First-principles data

PtSnHf2Se8 (P2/m) by rVV10 → E_f -0.73 eV/atom
Sc6Ir3Cu2Ag (Immm) by HSE06 → E_f -0.78 eV/atom
Mo4TaW (Cmmm) by r²SCAN+SOC → E_f -0.10 eV/atom
MgPt6Zn (Fm-3m) by HSE06 → E_f -0.55 eV/atom
Sr2K2NiO2S2 (I4/mmm) by r²SCAN+rVV10 → E_f -1.73 eV/atom
Ga6ScY2 (P6/mmm) by LDA (remark: doubtful: it includes the strain energy of another functional's geometry) → E_f -0.66 eV/atom
CdZn3Sb4P4 (P1) by r²SCAN+SOC → E_f -0.04 eV/atom
ZnLa2Ca2 (Cmcm) by vdW-DF3-opt1 → E_f -0.07 eV/atom
SnTi2Hf (Pmmm) by r2SCAN → E_f -0.23 eV/atom
Ga3B2P5 (Imm2) by PBEsol → E_f -0.26 eV/atom
MoO3 (R-3c) by r2SCAN → E_f -1.96 eV/atom; vs experimental value: MoO3 (orthorhombic, Pnma): formation enthalpy = -745.17 kJ/mol (298.15 K, combustion calorimetry)
Hg8Se3Te5 (P3m1) by r2SCAN → E_f -0.20 eV/atom
ZnN2F2 (C2/m) by HSE06+D3(BJ) → E_f -1.42 eV/atom
Sc2Ba2O5 (P4/mmm) by MACE-MPA-0+D3(BJ) (machine-learned potential) → E_f -3.33 eV/atom
In3Co2Ni (P4/mmm) by rVV10 → E_f 0.10 eV/atom
Hg2SiGePAs3 (P1) by LDA (remark: doubtful: it includes the strain energy of another functional's geometry) → E_f -0.01 eV/atom